Formula, Symmetry, Case, Functional, Calculated lowest direct bandgap [eV]
Ta₃VO₁₀, "Pm, No. 6", +0.75% (100) biaxial strain, r²SCAN, 1.875
CdZn₃Se₃Te, "Pmm2, No. 25", sheared by +1.8% between the [010] and [100] axes, PBE0@PBE, 2.308
zinc-blende Si₀.₅Ge₀.₅, -, -, GW (G0W0@PBE), 2.309
B4 MgS, -, -, mBJ, 4.987